DFT results

r2SCAN+rVV10 run on monoclinic PbGe5Se8 (space group #12) finished: calculated density = 6.183 g cm⁻³, average distance from each atom to its closest neighbor = 2.668 Å, lattice parameter a = 25.57 Å, lattice constant b = 3.806 Å, c = 6.657 Å, lattice angle β of the conventional cell = 94.53 deg
DFT-r2SCAN run on trigonal Cs2YScSe4 (space group #164) finished: Debye temperature (elastic) = 234.9 K